Computed values

Crystal, Space group, System, Functional, Remark, ΔE_sub [eV]
ordered Ge0.125Si0.875, "Pmma, no. 51", "substitutional Ga impurity at the Si site (site 4 of 5), 1 in 28", TM, doubtful: it includes the strain energy of another functional's geometry, 0.7
chalcopyrite-type CuPN2, -, "substitutional Au impurity at the P site, 1 in 8", PBEsol, -, 6.4
Al3In3PAs5, "P1, no. 1", "substitutional N impurity at the P site, 1 in 4", PBEsol, -, 0.6
Ni12Pt2Ge7, "P-6, no. 174", "substitutional Si impurity at the Ge site (site 1 of 3), 1 in 14", PET-OMAD-S (machine-learned potential), -, -0.7
YScCu2Ga2, P-3m1, "Ti substituting for Sc, 1 in 6", optPBE-vdW, doubtful: it includes the strain energy of another functional's geometry, 0.7
ZrNiGeAs, "P4/nmm, no. 129", "substitutional Pt impurity at the Ni site, 1 in 8", PBEsol, -, 0.5
Ta2RuSi2, C2/m, "Al substituting for Si, 1 in 12", r2SCAN, -, 0.8
Zn2NiSc3, "C2/m, no. 12", "substitutional Pt impurity at the Ni site, 1 in 4", PBEsol, -, -1.6
Ni3VSe4, "P-43m, no. 215", "substitutional Cr impurity at the Ni site, 1 in 12", optB88-vdW, doubtful: it includes the strain energy of another functional's geometry, 0.1
Cd2YSbO6, "R3, no. 146", "substitutional P impurity at the Sb site, 1 in 4", r2SCAN+D3(BJ)-ATM, -, -0.4
Ti2FePt, P4/mmm, "Sc substituting for Ti, 1 in 16", r2SCAN, -, 0.1
1T-TaS2, -, "substitutional Ni impurity at the Ta site, 1 in 9", r2SCAN+D3(BJ), doubtful, 2.3
NiMg3O4, "Pm-3m, no. 221", "substitutional Pd impurity at the Ni site, 1 in 8", r2SCAN+rVV10, -, 2.4
Sn4IrRuCa2, "Amm2, no. 38", "substitutional Hf impurity at the Ca site (next to 3 Ir and 10 Sn), 1 in 8", PBEsol, -, 1.0
BiCu3S4, "Pmn2_1, no. 31", "substitutional Sb impurity at the Bi site, 1 in 4", HSE06, doubtful: it includes the strain energy of another functional's geometry, -0.7
α-Ga2O3, -, "substitutional Zn impurity at the Ga site, 1 in 16", PBEsol, -, 3.1
ZnRb2P2Se6, "P-1, no. 2", "substitutional Sb impurity at the Se site (site 5 of 6), 1 in 24", r2SCAN, -, 1.8
Rh3Ca2P, "R-3m, no. 166", "substitutional Ni impurity at the Rh site, 1 in 12", MACE-MPA-0 (machine-learned potential), -, 0.4
Mn3Al9Si, P63/mmc, "Zn substituting for Al (13-fold site), 1 in 18", LDA, doubtful: it includes the strain energy of another functional's geometry, 0.4
Zr3GeO8, I-42m, "Rh substituting for Zr (8-fold site), 1 in 6", PBEsol, -, 11.2
ZrTeS4, Pmn21, "Br substituting for S (site 1 of 4), 1 in 16", r2SCAN+D3(BJ), -, 0.5
baddeleyite (ZrO2), -, "substitutional Ru impurity at the Zr site, 1 in 8", PBEsol, -, 9.0
Cu2ZnGeTe4, I-42m, "Si substituting for Te, 1 in 16", BEEF-vdW, doubtful: it includes the strain energy of another functional's geometry, 1.7
AlWO4, "C2/m, no. 12", "substitutional Be impurity at the Al site, 1 in 6", LAK, doubtful: it includes the strain energy of another functional's geometry, 3.1
3R-AlCuO2, -, "substitutional Sb impurity at the Cu site, 1 in 13", HSE06, -, 1.8
TiTa2SiC4, "P3m1, no. 156", "substitutional W impurity at the Ta site (site 1 of 2), 1 in 8", PET-OMAD-S (machine-learned potential), -, 1.0
AlGa5N5As, "P3m1, no. 156", "substitutional Zn impurity at the Ga site (site 1 of 5), 1 in 20", PBEsol, doubtful, 0.3
wolframite-type TaScO4, -, "substitutional Re impurity at the Ta site, 1 in 4", r2SCAN, -, 5.9
MgPt2Ga, I4/mmm, "Li substituting for Mg, 1 in 8", r2SCAN, -, -0.1
cubic Laves phase Ir2Sc, -, "substitutional Lu impurity at the Sc site, 1 in 8", PBEsol, -, -0.1
Pb6YSr, "Fm-3m, no. 225", "substitutional Sn impurity at the Pb site, 1 in 24", LAK, doubtful: it includes the strain energy of another functional's geometry, 0.1
Pt2LaB2C, "I4/mmm, no. 139", "substitutional P impurity at the C site, 1 in 5", PET-OMat-S (machine-learned potential), -, 0.8